Simulation summary

Crystal; Space group; Method; Remark; Calculated smallest valence-to-conduction band gap at the same k-point [eV]
Al2Ga2In3As7; No. 160; BLYP; doubtful: the gap is so narrow that the bands may be crossed or inverted; 0.079